With r²SCAN, we obtain for CuSi (space group Immm) a calculated VBM–CBM gap of 0.00 eV.